crystal	space group	system	theory	remark	result
extra Ru atom in borosilicate glass with four B to 15 Si	-	mean over cells' lowest sites	HSE06 on r²SCAN geometries	not checked against measurements; the glass is a bond-switching model; inside a band	(3+/2+) charge transition level above the VBM -0.36 eV
F-for-P substitution in suspended monolayer black phosphorus	-	-	r²SCAN+rVV10	such values missed their lab check	(0/−) charge transition level above the VBM 1.23 eV; (0/−) charge transition level below the CBM -0.20 eV; ε(0/-1) vs. vacuum -3.97 eV
Ti atom occupying the N lattice site of a freestanding h-BN single layer	-	-	r²SCAN+rVV10 + SOC	the same atoms are lower as another defect; such values missed their lab check	(2+/+) charge transition level above the VBM -1.12 eV; ε(+2/+1) vs. vacuum -7.16 eV; (+/0) charge transition level above the VBM 1.33 eV; ε(+1/0) vs. vacuum -4.71 eV; (0/−) charge transition level above the VBM 3.82 eV; ε(0/-1) vs. vacuum -2.22 eV
tetragonal ZrO$_{2}$ (zirconium oxide)	P4$_{2}$/nmc, tetragonal	S$_{\mathrm{O}}$ defect	HSE06 hybrid DFT	an unsure finite-size correction; the host's gap may be too narrow	(6+/2+) charge transition level above the VBM 2.56 eV; (6+/2+) charge transition level below the CBM 3.18 eV